Q: What does DFT-r2SCAN give for a Ga atom (bonded to 4 O; 3.39 Å from the defect) at an O vacancy holding two H (charge 0; as two H on metals; the missing O was bonded to 3 In and 1 Zn; nearest metals In at 1.8 Å, Zn at 2.0 Å, In at 2.2 Å, In at 2.6 Å and Ga at 3.5 Å) in amorphous form of InGaZnO4 (remark: not checked against measurements; a learned potential made the glass; includes a lasting rearrangement of the glass; with the core hole its sign may differ)?
A: The ΔEB(Ga 1s, initial state) with respect to the pristine-film Ga average is -0.33 eV and the Ga 1s binding energy shift in the initial-state approximation, relative to the same atom without the defect is 0.09 eV.

Q: What does DFT-r2SCAN give for a Ga atom (bonded to 5 O; 3.72 Å from the defect) at interstitial H (charge -1; as H on metal; nearest metals Ga at 1.6 Å, Ga at 2.3 Å, Zn at 2.6 Å, Zn at 3.1 Å and Zn at 3.3 Å) in non-crystalline In–Ga–Zn oxide with [In]:[Ga]:[Zn] = 1:3:6 (remark: not checked against measurements; a learned potential made the glass; usually not the lowest form at this charge; without the cell's charged background, about 0.2 eV higher per unit of positive charge; with the core hole its sign may differ)?
A: The ΔEB(Ga 1s, initial state) with respect to the pristine-film Ga average is 0.28 eV and the Ga 1s binding energy shift in the initial-state approximation, relative to the same atom without the defect is -0.03 eV.

Q: What does DFT-r2SCAN give for a Ga atom (bonded to 5 O; 2.91 Å from the defect) at interstitial H (charge -1; as H on metal; nearest metals Ga at 1.6 Å, Ga at 2.4 Å, Ga at 2.9 Å, Ga at 3.0 Å and Zn at 3.1 Å) in amorphous gallium-zinc oxide (5:1 Ga:Zn) (remark: not checked against measurements; a learned potential made the glass; usually not the lowest form at this charge; without the cell's charged background, about 0.2 eV higher per unit of positive charge; with the core hole its sign may differ)?
A: The ΔEB(Ga 1s, initial state) with respect to the pristine-film Ga average is -0.12 eV and the Ga 1s binding energy shift in the initial-state approximation, relative to the same atom without the defect is -0.22 eV.

Task: estimate the DFT-r2SCAN result for a Ga atom (with a share of the trapped electrons; neighbours O at 1.88, 1.92 and 2.00 Å; nearest metal In at 2.82 Å; 1.39 Å from the defect) at an O vacancy (charge 0; the missing O was bonded to 1 In, 1 Ga and 1 Zn; nearest metals Ga at 1.4 Å, In at 1.8 Å, Zn at 2.5 Å, In at 3.5 Å and In at 3.5 Å) in non-crystalline In–Ga–Zn oxide with [In]:[Ga]:[Zn] = 1:1:4 (remark: not checked against measurements; a learned potential made the glass; with the core hole its sign may differ).
Answer: ΔEB(Ga 1s, initial state) with respect to the pristine-film Ga average 0.24 eV and Ga 1s binding energy shift in the initial-state approximation, relative to the same atom without the defect 0.16 eV

Q: What does DFT-r2SCAN give for a Ga atom (neighbours O at 1.85, 1.88, 1.91 and 2.01 Å; H at 1.63 Å; nearest metal In at 2.98 Å; 1.63 Å from the defect) at interstitial H (charge -1; as H on metal; nearest metals Ga at 1.6 Å, In at 1.9 Å, Ga at 2.7 Å, Zn at 3.1 Å and Ga at 3.2 Å) in non-crystalline In–Ga–Zn oxide with [In]:[Ga]:[Zn] = 2:2:1 (remark: not checked against measurements; a learned potential made the glass; usually not the lowest form at this charge; without the cell's charged background, about 0.2 eV higher per unit of positive charge; with the core hole its sign may differ)?
A: The ΔEB(Ga 1s, initial state) with respect to the pristine-film Ga average is -0.26 eV and the Ga 1s binding energy shift in the initial-state approximation, relative to the same atom without the defect is -0.12 eV.

Q: What does DFT-r2SCAN give for a Ga atom (bonded to 4 O; 3.61 Å from the defect) at an O vacancy holding one H (charge +1; as H on metal; the missing O was bonded to 2 Ga and 2 Zn; nearest metals Ga at 1.7 Å, Zn at 2.5 Å, Zn at 2.7 Å, Zn at 3.4 Å and Ga at 3.6 Å) in amorphous gallium-zinc oxide (1:2 Ga:Zn) (remark: not checked against measurements; a learned potential made the glass; includes a lasting rearrangement of the glass; without the cell's charged background, about 0.2 eV higher per unit of positive charge; with the core hole its sign may differ)?
A: The ΔEB(Ga 1s, initial state) with respect to the pristine-film Ga average is -0.13 eV and the Ga 1s binding energy shift in the initial-state approximation, relative to the same atom without the defect is -0.19 eV.

Task: estimate the DFT-r2SCAN result for a Ga atom (neighbours O at 1.79, 1.85, 1.87 and 1.94 Å; nearest metal Zn at 3.06 Å) in amorphous In-Ga-Zn oxide (In:Ga:Zn = 1:2:1) (defect-free, quenched sample 4) (remark: not checked against measurements; a learned potential made the glass).
Answer: ΔEB(Ga 1s, initial state) with respect to the pristine-film Ga average -0.02 eV

Q: What does DFT-r2SCAN give for a Ga atom (neighbours O at 1.80, 1.87, 1.89 and 1.90 Å; nearest metal Ga at 2.94 Å; 2.37 Å from the defect) at interstitial H (charge +1; as a hydroxyl; nearest metals Ga at 2.4 Å, Ga at 2.6 Å, Ga at 2.6 Å, Ga at 3.1 Å and Ga at 3.4 Å) in amorphous form of Ga2O3 (remark: not checked against measurements; a learned potential made the glass; includes a lasting rearrangement of the glass; without the cell's charged background, about 0.2 eV higher per unit of positive charge; with the core hole its sign may differ)?
A: The ΔEB(Ga 1s, initial state) with respect to the pristine-film Ga average is 0.42 eV and the Ga 1s binding energy shift in the initial-state approximation, relative to the same atom without the defect is 0.39 eV.

Q: What does DFT-r2SCAN give for a Ga atom (bonded to 4 O; 3.84 Å from the defect) at an O vacancy (charge 0; the missing O was bonded to 1 In and 2 Ga; nearest metals Ga at 1.6 Å, Ga at 1.7 Å, In at 2.0 Å, Ga at 3.0 Å and Ga at 3.3 Å) in non-crystalline In–Ga–Zn oxide with [In]:[Ga]:[Zn] = 1:4:1 (remark: not checked against measurements; a learned potential made the glass; with the core hole its sign may differ)?
A: The ΔEB(Ga 1s, initial state) with respect to the pristine-film Ga average is 0.00 eV and the Ga 1s binding energy shift in the initial-state approximation, relative to the same atom without the defect is -0.02 eV.

Q: What does DFT-r2SCAN give for a Ga atom (bonded to 4 O; 3.46 Å from the defect) at an O vacancy (charge +2; the missing O was bonded to 1 In, 2 Ga and 1 Zn; nearest metals Ga at 1.9 Å, Ga at 2.2 Å, Zn at 2.3 Å, In at 2.7 Å and Ga at 3.0 Å) in non-crystalline In–Ga–Zn oxide with [In]:[Ga]:[Zn] = 2:3:1 (remark: not checked against measurements; a learned potential made the glass; without the cell's charged background, about 0.2 eV higher per unit of positive charge; with the core hole its sign may differ)?
A: The ΔEB(Ga 1s, initial state) with respect to the pristine-film Ga average is 0.11 eV and the Ga 1s binding energy shift in the initial-state approximation, relative to the same atom without the defect is 0.41 eV.

Task: estimate the DFT-r2SCAN result for a Ga atom (bonded to 4 O; 2.93 Å from the defect) at interstitial H (charge -1; as H on metal; nearest metals Zn at 1.6 Å, Ga at 2.2 Å, Ga at 2.4 Å, Ga at 2.9 Å and Ga at 3.0 Å) in amorphous gallium-zinc oxide (1:1 Ga:Zn) (remark: not checked against measurements; a learned potential made the glass; usually not the lowest form at this charge; without the cell's charged background, about 0.2 eV higher per unit of positive charge; with the core hole its sign may differ).
Answer: ΔEB(Ga 1s, initial state) with respect to the pristine-film Ga average 0.02 eV and Ga 1s binding energy shift in the initial-state approximation, relative to the same atom without the defect -0.10 eV

Task: estimate the DFT-r2SCAN result for a Ga atom (bonded to 4 O; 3.97 Å from the defect) at interstitial H (charge +1; as a hydroxyl; nearest metals Ga at 2.3 Å, Ga at 2.3 Å, Ga at 2.5 Å, Ga at 2.9 Å and In at 3.2 Å) in amorphous indium-gallium oxide (1:1 In:Ga) (remark: not checked against measurements; a learned potential made the glass; without the cell's charged background, about 0.2 eV higher per unit of positive charge; with the core hole its sign may differ).
Answer: ΔEB(Ga 1s, initial state) with respect to the pristine-film Ga average -0.18 eV and Ga 1s binding energy shift in the initial-state approximation, relative to the same atom without the defect -0.08 eV

Q: What does DFT-r2SCAN give for a Ga atom (bonded to 4 O; 3.00 Å from the defect) at interstitial H (charge +1; as a hydroxyl; nearest metals Zn at 2.4 Å, In at 2.4 Å, Zn at 2.5 Å, Zn at 2.7 Å and Zn at 2.7 Å) in non-crystalline In–Ga–Zn oxide with [In]:[Ga]:[Zn] = 1:3:2 (remark: not checked against measurements; a learned potential made the glass; without the cell's charged background, about 0.2 eV higher per unit of positive charge; with the core hole its sign may differ)?
A: The ΔEB(Ga 1s, initial state) with respect to the pristine-film Ga average is -0.16 eV and the Ga 1s binding energy shift in the initial-state approximation, relative to the same atom without the defect is 0.08 eV.

Q: What does DFT-r2SCAN give for a Ga atom (neighbours O at 1.82, 1.83, 1.84 and 1.85 Å; nearest metal Ga at 2.99 Å; 3.81 Å from the defect) at interstitial H (charge +1; as a hydroxyl; nearest metals Zn at 2.3 Å, Zn at 2.6 Å, Zn at 2.6 Å, In at 2.7 Å and In at 2.8 Å) in amorphous In-Ga-Zn oxide (In:Ga:Zn = 1:1:2) (remark: not checked against measurements; a learned potential made the glass; without the cell's charged background, about 0.2 eV higher per unit of positive charge; with the core hole its sign may differ)?
A: The ΔEB(Ga 1s, initial state) with respect to the pristine-film Ga average is -0.37 eV and the Ga 1s binding energy shift in the initial-state approximation, relative to the same atom without the defect is -0.29 eV.